DFT results

r2SCAN predicts that one F atom captured by the N monovacancy in TaN (P-62m) (F adjacent to 5 Ta) has a closest F-Ta contact of 2.09 Å and a F–vacancy distance (vacancy on the nearest ideal N site) of 0.07 Å.
r2SCAN predicts that interstitial F (F_i) diffusion in Ta (Im-3m) (rate-limiting transition state for 3D diffusion, F adjacent to 4 Ta) has a closest F-Ta contact of 2.11 Å, a distance from F to the nearest ideal Ta lattice site of 1.85 Å and a F jump distance of 1.65 Å.
r2SCAN predicts that F_i in TaC (Fm-3m) (most stable configuration, F on the site of a displaced C atom, 6 Ta and 4 C neighboring F, host C left off lattice positions) has a closest F-Ta contact of 2.21 Å, a closest F-C contact of 2.44 Å and a F–vacancy distance (vacancy on the nearest ideal C site) of 0.49 Å.